formula  system  theory  d(Al–F) for the bond formed by the reaction [angstrom]  Mayer bond order of the Al–F bond formed in the reaction
WO(C2H5)F3···Al(C2H5)2F product complex formed by gas-phase ligand exchange between WOF4 and Al(C2H5)3  singlet  ωB97X-D3(BJ)  1.80  0.63